First-principles data

- P2PtSi3 (#1), electrons in the conduction band: r2SCAN with spin–orbit coupling (remark: The undoped crystal's own electrons and holes change the coefficient by 10 μV/K or more up to 10¹⁸ per cm³ at 900 K, and the second set's often at heavier doping and lower temperature too. Those values hang on the gap, and on giving electrons and holes the same relaxation time. r2SCAN usually makes a gap too narrow. HSE06 gives these bands a gap of 1.00 eV) S (300 K, doping 1e+18 cm⁻³) -368 μV/K, S (300 K, doping 1e+19 cm⁻³) -182 μV/K, S (300 K, doping 1e+20 cm⁻³) -61 μV/K, S (300 K, doping 1e+21 cm⁻³) -45 μV/K
- Ge3S4Sr (#6), electrons in the conduction band: r2SCAN with spin–orbit coupling (remark: The undoped crystal's own electrons and holes change the coefficient by 10 μV/K or more up to 10¹⁸ per cm³ at 900 K, and the second set's often at heavier doping and lower temperature too. Those values hang on the gap, and on giving electrons and holes the same relaxation time. r2SCAN usually makes a gap too narrow. HSE06 gives these bands a gap of 1.19 eV) S (300 K, doping 1e+18 cm⁻³) -421 μV/K, S (300 K, doping 1e+19 cm⁻³) -228 μV/K, S (300 K, doping 1e+20 cm⁻³) -60 μV/K
- cubic double perovskite GaO6SbSr2, electrons in the conduction band: HSE06 with spin–orbit coupling S (300 K, doping 1e+18 cm⁻³) -309 μV/K, S (300 K, doping 1e+19 cm⁻³) -132 μV/K, S (300 K, doping 1e+20 cm⁻³) -34 μV/K
- diniobium trioxide (#148), holes: r2SCAN with spin–orbit coupling (remark: The undoped crystal's own electrons and holes change the coefficient by 10 μV/K or more up to 10¹⁸ per cm³ at 300 K, up to 10²⁰ at 600 K and up to 10²⁰ at 900 K, and the second set's often at heavier doping and lower temperature too. Those values hang on the gap, and on giving electrons and holes the same relaxation time. r2SCAN usually makes a gap too narrow. HSE06 gives these bands a gap of 0.49 eV) S (300 K, doping 1e+18 cm⁻³) 323 μV/K, S (300 K, doping 1e+19 cm⁻³) 298 μV/K, S (300 K, doping 1e+20 cm⁻³) 126 μV/K, S (300 K, doping 1e+21 cm⁻³) 29 μV/K